rhombohedral Sn2Mo3O8 (space group No. 160), spin polarization neglected by r²SCAN+rVV10 -> density 5.66 g/cm³, cohesive energy 5.59 eV/atom